{"formula": "3C-SiC (F-43m) with S on 6.25% of the Si sites (3.0×10²¹ cm⁻³)", "case": "periodic array of neutral dopants, at the undoped r2SCAN lattice, site symmetry 3m, no spin-orbit coupling", "xc": "r2SCAN", "remark": "not checked against measurements; another form is close in energy, and other methods may prefer it", "dopant-induced energy shift of the lowest-lying state split from the valence-band edge [eV]": -0.142, "spectral weight (SW) of the lowest of the levels split from the top of the valence band [%]": 62, "doping-induced shift of the second-lowest sublevel of the split valence band edge [eV]": 0.051, "weight of the second-lowest split VBM level in the spectral function [%]": 20, "energy shift with doping of the third-lowest level split from the valence band edge [eV]": 0.832, "percentage spectral weight of the third-lowest split VBM level [%]": 9}
{"formula": "AlN (P63mc) with Te on 1.39% of the N sites (6.7×10²⁰ cm⁻³)", "case": "periodic array of neutral dopants, at the undoped r2SCAN lattice, site symmetry m, no spin-orbit coupling", "xc": "TASK on r²SCAN geometries", "remark": "not checked against measurements", "ΔE_VBM (doped − undoped, lowest sublevel, minority spin) [eV]": -0.108, "spectral weight of the lowest VBM-derived level (minority spin) [%]": 78, "shift due to doping of the second-lowest minority-spin level arising from the splitting of the valence band maximum (VBM) [eV]": 0.559, "minority-spin spectral weight of the second-lowest level of the split valence band edge [%]": 17}
{"formula": "4H-SiC:Tl (P63mc, [Tl] = 1.3×10²¹ cm⁻³, 2.78% of Si sites)", "case": "ordered array of neutral impurities on hexagonal (h) sites, 4 nearest-neighbor C, pure host's r2SCAN lattice, local symmetry 3m, spin-orbit coupling neglected", "xc": "HSE06 on r²SCAN geometries", "remark": "not checked against measurements; another form is close in energy, and other methods may prefer it; the valence band edge is ill-defined", "dopant-induced shift ΔE of the lowest-lying sublevel of the majority-spin valence-band edge [eV]": -0.284, "share of the majority-spin VBM spectral weight carried by the lowest split level [%]": 39, "shift of the second-lowest majority-spin VBM-derived level upon doping [eV]": 0.186, "majority-spin spectral weight of the second-lowest level of the split valence band edge [%]": 56}
{"formula": "2H-MoTe2 (P63/mmc) with Sb on 6.25% of the Te sites (1.6×10²¹ cm⁻³)", "case": "bulk layered crystal, periodic array of neutral dopants, at the undoped r2SCAN+rVV10 lattice, no spin-orbit coupling", "xc": "HSE06 on r²SCAN+rVV10 geometries", "remark": "not checked against measurements; its carriers are neither clearly free nor bound; the valence band edge is ill-defined", "dopant-induced energy shift of the lowest-lying state split from the valence-band edge [eV]": -0.365, "spectral weight (SW) of the lowest of the levels split from the top of the valence band [%]": 29, "doping-induced shift of the second-lowest sublevel of the split valence band edge [eV]": 0.406, "weight of the second-lowest split VBM level in the spectral function [%]": 66}
{"formula": "3C-SiC (F-43m) with Tl on 1.56% of the C sites (7.6×10²⁰ cm⁻³)", "case": "periodic array of neutral dopants, at the undoped r2SCAN lattice, no spin-orbit coupling", "xc": "r2SCAN", "remark": "not checked against measurements; its carriers are neither clearly free nor bound", "dopant-induced shift ΔE of the lowest-lying sublevel of the majority-spin valence-band edge [eV]": -0.116, "share of the majority-spin VBM spectral weight carried by the lowest split level [%]": 88, "shift of the second-lowest majority-spin VBM-derived level upon doping [eV]": 1.597, "majority-spin spectral weight of the second-lowest level of the split valence band edge [%]": 8}
{"formula": "GaN (P63mc) with As on 1.39% of the N sites (6.1×10²⁰ cm⁻³)", "case": "periodic array of neutral dopants, at the undoped r2SCAN lattice, no spin-orbit coupling", "xc": "LAK on r²SCAN geometries", "remark": "not checked against measurements", "dopant-induced energy shift of the lowest-lying state split from the valence-band edge [eV]": -0.115, "spectral weight (SW) of the lowest of the levels split from the top of the valence band [%]": 53, "doping-induced shift of the second-lowest sublevel of the split valence band edge [eV]": 0.279, "weight of the second-lowest split VBM level in the spectral function [%]": 40}
{"formula": "Zn2SnO4 (P4122) doped with 3.1×10^21 cm^-3 Zr on Sn sites (25% substitution)", "case": "neutral dopants in a periodic supercell, undoped r2SCAN lattice parameters, without SOC", "xc": "TASK on r²SCAN geometries", "remark": "not checked against measurements", "dopant-induced energy shift of the lowest-lying state split from the valence-band edge [eV]": -0.042, "spectral weight (SW) of the lowest of the levels split from the top of the valence band [%]": 68, "doping-induced shift of the second-lowest sublevel of the split valence band edge [eV]": 0.010, "weight of the second-lowest split VBM level in the spectral function [%]": 30}
{"formula": "Si-substituted GaP (F-43m, 1.56% Si occupancy on the P site, 3.9×10²⁰ cm⁻³)", "case": "neutral dopants in a periodic supercell, undoped r2SCAN lattice parameters, without SOC", "xc": "LAK on r²SCAN geometries", "remark": "not checked against measurements", "dopant-induced energy shift of the lowest-lying state split from the valence-band edge [eV]": -0.322, "spectral weight (SW) of the lowest of the levels split from the top of the valence band [%]": 17, "doping-induced shift of the second-lowest sublevel of the split valence band edge [eV]": 0.127, "weight of the second-lowest split VBM level in the spectral function [%]": 82}
{"formula": "Ca-substituted GaAs (F-43m, 3.12% Ca occupancy on the Ga site, 6.9×10²⁰ cm⁻³)", "case": "neutral dopants in a periodic supercell, undoped r2SCAN lattice parameters, without SOC", "xc": "TASK on r²SCAN geometries", "remark": "not checked against measurements", "dopant-induced energy shift of the lowest-lying state split from the valence-band edge [eV]": -0.581, "spectral weight (SW) of the lowest of the levels split from the top of the valence band [%]": 7, "doping-induced shift of the second-lowest sublevel of the split valence band edge [eV]": 0.068, "weight of the second-lowest split VBM level in the spectral function [%]": 91}
{"formula": "cubic BN (F-43m) with a 3.12% Se fraction on the N sublattice (2.7×10²¹ cm⁻³)", "case": "neutral dopants in a periodic supercell, undoped r2SCAN lattice parameters, without SOC", "xc": "HSE06 on r²SCAN geometries", "remark": "not checked against measurements", "dopant-induced energy shift of the lowest-lying state split from the valence-band edge [eV]": -1.234, "spectral weight (SW) of the lowest of the levels split from the top of the valence band [%]": 10, "doping-induced shift of the second-lowest sublevel of the split valence band edge [eV]": 0.167, "weight of the second-lowest split VBM level in the spectral function [%]": 88}
{"formula": "boron-doped R3m InGaZnO4 with a dopant concentration of 3.1×10²¹ cm⁻³ (25% of the zinc sites)", "case": "host crystal with unmixed Ga and Zn layers at its undoped r2SCAN lattice constants, regularly spaced neutral dopants on sites with mirror symmetry only, without spin-orbit effects", "xc": "TASK on r²SCAN geometries", "remark": "not checked against measurements; the host is distorted throughout the cell; another form is close in energy, and other methods may prefer it; the valence band edge is ill-defined", "dopant-induced energy shift of the lowest-lying state split from the valence-band edge [eV]": -0.074, "spectral weight (SW) of the lowest of the levels split from the top of the valence band [%]": 17, "doping-induced shift of the second-lowest sublevel of the split valence band edge [eV]": -0.019, "weight of the second-lowest split VBM level in the spectral function [%]": 22}
{"formula": "O-doped SiGe (F-43m, 6.25% of Ge sites substituted, 1.5×10²¹ cm⁻³)", "case": "ordered alloy, periodic array of neutral dopants, at the undoped r2SCAN lattice, site symmetry mm2, no spin-orbit coupling", "xc": "LAK on r²SCAN geometries", "remark": "not checked against measurements; the host is distorted throughout the cell; the valence band edge is ill-defined", "dopant-induced energy shift of the lowest-lying state split from the valence-band edge [eV]": -0.367, "spectral weight (SW) of the lowest of the levels split from the top of the valence band [%]": 39, "doping-induced shift of the second-lowest sublevel of the split valence band edge [eV]": 0.153, "weight of the second-lowest split VBM level in the spectral function [%]": 28, "energy shift with doping of the third-lowest level split from the valence band edge [eV]": 1.114, "percentage spectral weight of the third-lowest split VBM level [%]": 16}
{"formula": "Si3Ge (P-4m2) with Cd on 6.25% of the Ge sites (7.5×10²⁰ cm⁻³)", "case": "ordered alloy, periodic array of neutral dopants, at the undoped r2SCAN lattice, no spin-orbit coupling", "xc": "HSE06 on r²SCAN geometries", "remark": "not checked against measurements; its carriers are neither clearly free nor bound; the valence band edge is ill-defined", "ΔE_VBM (doped − undoped, lowest sublevel, minority spin) [eV]": -0.496, "spectral weight of the lowest VBM-derived level (minority spin) [%]": 37, "shift due to doping of the second-lowest minority-spin level arising from the splitting of the valence band maximum (VBM) [eV]": 0.536, "minority-spin spectral weight of the second-lowest level of the split valence band edge [%]": 61}
{"formula": "Tl-doped 3C-SiC (F-43m) with 3.12% of the C sites substituted (1.5×10²¹ cm⁻³)", "case": "periodically doped with neutral impurities, r2SCAN cell parameters from before doping, excluding SOC", "xc": "HSE06 on r²SCAN geometries", "remark": "not checked against measurements", "dopant-induced shift ΔE of the lowest-lying sublevel of the majority-spin valence-band edge [eV]": -0.297, "share of the majority-spin VBM spectral weight carried by the lowest split level [%]": 81, "shift of the second-lowest majority-spin VBM-derived level upon doping [eV]": 1.774, "majority-spin spectral weight of the second-lowest level of the split valence band edge [%]": 14}
{"formula": "β-Ga2O3 (C2/m) with Se on 4.17% of the Ga sites (1.6×10²¹ cm⁻³)", "case": "periodic array of neutral dopants, site beside 4 O, at the undoped r2SCAN lattice, site symmetry m, no spin-orbit coupling", "xc": "r2SCAN", "remark": "not checked against measurements; another form is close in energy, and other methods may prefer it", "dopant-induced shift ΔE of the lowest-lying sublevel of the majority-spin valence-band edge [eV]": -0.073, "share of the majority-spin VBM spectral weight carried by the lowest split level [%]": 9, "shift of the second-lowest majority-spin VBM-derived level upon doping [eV]": 0.021, "majority-spin spectral weight of the second-lowest level of the split valence band edge [%]": 74}
{"formula": "diamond (Fd-3m structure) in which aluminum substitutes for 0.781% of the carbon atoms (1.4×10²¹ impurities per cubic centimeter)", "case": "neutral dopants in a periodic supercell, undoped r2SCAN lattice parameters, without SOC", "xc": "TASK on r²SCAN geometries", "remark": "not checked against measurements; its carriers are neither clearly free nor bound; the valence band edge is ill-defined", "ΔE_VBM (doped − undoped, lowest sublevel, minority spin) [eV]": -0.642, "spectral weight of the lowest VBM-derived level (minority spin) [%]": 35, "shift due to doping of the second-lowest minority-spin level arising from the splitting of the valence band maximum (VBM) [eV]": 0.455, "minority-spin spectral weight of the second-lowest level of the split valence band edge [%]": 63}